DFT-PBEsol predicts that Sn2InAg7 [C2/m, No. 12] has a bulk modulus of 94 GPa.
PET-OMat-S (machine-learned potential) predicts that ordered Mg0.25Cd0.25Hg0.5Te0.875Se0.125 [I4mm, No. 107] has a bulk modulus of 42 GPa.
PET-MAD-S 1.6 (machine-learned potential) predicts that YLa2Mg5 [I4/mmm, No. 139] has a bulk modulus of 31 GPa.
DFT-PBEsol gives ZnHgSe2 [Cm] a bulk modulus of 57 GPa.